InGaZnO₄ quenched into the amorphous state at 3 K ps⁻¹, Zn atom (bonded to 4 O; 3.95 Å from the defect) at an O vacancy (charge 0; the missing O was bonded to 1 In, 1 Ga and 1 Zn; nearest metals Ga at 1.5 Å, Zn at 1.8 Å, In at 1.8 Å, In at 3.4 Å and Zn at 3.4 Å)
functional: r2SCAN
remark: such values missed their lab check; a learned potential made the glass
⁶⁷Zn quadrupole coupling constant (C_Q): -20.9 MHz
EFG asymmetry parameter η: 0.66

amorphous In-Zn oxide (In:Zn = 1:3), Zn atom (bonded to 4 O; 3.18 Å from the defect) at an O vacancy holding two H (charge +2; as one H on metal and a hydroxyl; the missing O was bonded to 1 In and 3 Zn; nearest metals Zn at 2.0 Å, Zn at 2.3 Å, Zn at 2.4 Å, In at 2.4 Å and Zn at 3.2 Å)
functional: r2SCAN
remark: such values missed their lab check; a learned potential made the glass
⁶⁷Zn quadrupole coupling constant (C_Q): 21.8 MHz
EFG asymmetry parameter η: 0.79

non-crystalline In–Ga–Zn oxide with [In]:[Ga]:[Zn] = 1:3:6, Zn atom (bonded to 5 O; 2.66 Å from the defect) at interstitial H (charge +1; as a hydroxyl; nearest metals Zn at 2.5 Å, Zn at 2.7 Å, In at 2.7 Å, Zn at 2.7 Å and Ga at 2.8 Å)
functional: LAK on r²SCAN geometries
remark: such values missed their lab check; a learned potential made the glass; includes a lasting rearrangement of the glass
⁶⁷Zn quadrupole coupling constant (C_Q): -26.3 MHz

a-In-Zn-O (cation ratio In:Zn = 1:2), Zn atom (neighbours O at 1.93, 2.00 and 2.02 Å; H at 1.69 Å; nearest metal Zn at 3.06 Å; 1.69 Å from the defect) at an O vacancy holding one H (charge +1; as H on metal; the missing O was bonded to 3 In and 1 Zn; nearest metals Zn at 2.1 Å, In at 2.1 Å, In at 2.6 Å, In at 3.1 Å and In at 3.2 Å)
functional: LAK on r²SCAN geometries
remark: such values missed their lab check; a learned potential made the glass
⁶⁷Zn quadrupole coupling constant (C_Q): 19.2 MHz
EFG asymmetry parameter η: 0.58